At the r2SCAN shifted to the HSE06 gap level, FeGeS in P2₁/c shows a refractive index at 589 nm (at 12° from a) of 4.62, a refractive index at 589 nm (along b) of 5.27 and a refractive index at 589 nm (at 41° from c) of 5.16.

According to r2SCAN+rVV10 shifted to the HSE06 gap, C6H18CoHgN4S5Sb2 in P-1 has a refractive index at 589 nm (at 56° from c) of 2.26, a refractive index at 589 nm (at 34° from c) of 2.29 and a refractive index at 589 nm (at 43° from a) of 2.56.

At the r2SCAN+U shifted to the HSE06 gap level, Rb2CrU3O12 in R-3m shows a refractive index at 589 nm (across c) of 2.44 and a refractive index at 589 nm (along c) of 2.48.

According to r2SCAN shifted to the HSE06 gap, M-LiO₈Ta₃ has a refractive index at 589 nm (along b) of 2.12, a refractive index at 589 nm (at 41° from a) of 2.15 and a refractive index at 589 nm (at 42° from c) of 2.23.

According to r2SCAN+U shifted to the HSE06 gap, CoCuLa₂O₆ in R3̄ has a refractive index at 589 nm (across c) of 4.27 and a refractive index at 589 nm (along c) of 4.15.

At the r2SCAN shifted to the HSE06 gap level, KLiNaPS₄ in I4̄ shows a refractive index at 589 nm (across c) of 2.04 and a refractive index at 589 nm (along c) of 2.01.

At the r2SCAN shifted to the HSE06 gap + spin-orbit coupling level, Bi₂O₇Si₂ in C2/m shows a refractive index at 589 nm (nearly perpendicular to the ab plane) of 2.03, a refractive index at 589 nm (along b) of 2.10 and a refractive index at 589 nm (at 5° from a) of 2.14.

At the r2SCAN+U+rVV10 shifted to the HSE06 gap level, FeSnF₆·6H₂O in R3̄ shows a refractive index at 589 nm (across c) of 1.42 and a refractive index at 589 nm (along c) of 1.45.

At the r2SCAN+rVV10 shifted to the HSE06 gap level, ClGeSb in P2/m shows a refractive index at 589 nm (nearly perpendicular to the ab plane) of 2.68, a refractive index at 589 nm (at 4° from a) of 3.55 and a refractive index at 589 nm (along b) of 4.11.

At the r2SCAN+rVV10 shifted to the HSE06 gap level, Sr3SnAt2 in Immm shows a refractive index at 589 nm (along a) of 3.08, a refractive index at 589 nm (along b) of 3.05 and a refractive index at 589 nm (along c) of 3.23.

At the r2SCAN shifted to the HSE06 gap level, CuO₆PtW in Pc shows a refractive index at 589 nm (nearly perpendicular to the bc plane) of 2.87, a refractive index at 589 nm (along b) of 2.96 and a refractive index at 589 nm (at 6° from c) of 3.19.

At the r2SCAN shifted to the HSE06 gap + spin-orbit coupling level, BiRb₃Sc₂Se₆ in C2/m shows a refractive index at 589 nm (perpendicular to the ab plane) of 2.57, a refractive index at 589 nm (along b) of 2.95 and a refractive index at 589 nm (along a) of 2.97.

At the r2SCAN shifted to the HSE06 gap level, GeP7 in P21/c shows a refractive index at 589 nm (at 13° from a) of 3.94, a refractive index at 589 nm (at 19° from c) of 4.13 and a refractive index at 589 nm (along b) of 4.24.

According to r2SCAN shifted to the HSE06 gap, Li8Sb2Po in Immm has a refractive index at 589 nm (along a) of 3.13, a refractive index at 589 nm (along b) of 3.39 and a refractive index at 589 nm (along c) of 3.30.

At the r2SCAN shifted to the HSE06 gap level, AgPdSbS3 in P212121 shows a refractive index at 589 nm (along a) of 3.55, a refractive index at 589 nm (along b) of 4.22 and a refractive index at 589 nm (along c) of 4.86.

According to r2SCAN+rVV10 shifted to the HSE06 gap, AgCl₆INa₂ in P1 has a refractive index at 589 nm (at 53° from a) of 1.75, a refractive index at 589 nm (at 37° from b) of 2.54 and a refractive index at 589 nm (at 21° from c) of 4.15.